With SOGGA11, we obtain for Hf2MoSiC4 [P3m1] (P3m1 order with 20% unlike pairs) (remark: doubtful: it includes the strain energy of another functional's geometry) an energy relative to the P3m1 order with 40% unlike pairs of 9.375 meV/atom.

Calculations on Ca3Cu7MgZn [R-3m] (R-3m order with 100% unlike pairs) with PET-OMat-S (machine-learned potential) yield a transverse speed of sound in a polycrystal of 2.159 km/s and an elastic Debye temperature of 278.6 K.

With r²SCAN, we obtain for Zr2AuGa3 [R-3m] an energy of formation of -0.58 eV/atom.

Calculations on Ca2CdO3 [P-3m1] with PBEsol+D3(BJ) yield a volume of 13.0 Å³/atom.

With HSE, we obtain for ScSe4 [P4/mcc] a density of states within about 0.2 eV of the Fermi level of 0.218 states/eV per atom.

Calculations on ordered Hg0.4Mg0.6S0.2Se0.8 [R3m] with HSE yield a volume of 26.8 Å³/atom.

Calculations on TmMg3 [Pm-3m] (on the lattice of TmIn3) with r²SCAN yield a density of states within about 0.2 eV of the Fermi level of 2.612 states/eV per atom, a mean Fermi velocity of 1.725 10⁵ m/s, a spin polarisation near the Fermi level of -73.73 % and a largest spin moment on one atom of 1.532 μB.

Calculations on MnSn6 [Cmcm] (at 3 GPa) with GGA-PBEsol yield a net moment of 0.41 μB/atom.

Calculations on Ge8Si7C [R3m] with GGA-PBEsol yield an energy of formation of 0.18 eV/atom.

Calculations on Ti8Al4CN3 [P-3m1] with PET-MAD-S 1.6 (machine-learned potential) yield a volume of 13.4 Å³/atom.

Calculations on HfV2WO10 [P4] (at 10 GPa) with PBE0 yield a reflectance at 589 nm of 15.14 %, a refractive index at 589 nm of 2.274, an extinction coefficient at 589 nm of 0.000, a refractive index at 193 nm of 2.702 and an extinction coefficient at 193 nm of 1.749.

Calculations on ordered Sr1.5Ca2.5NiS6 [R32] (-2.4% biaxial strain in the (11-20) plane) with r²SCANh yield a computed smallest direct gap of 0.907 eV.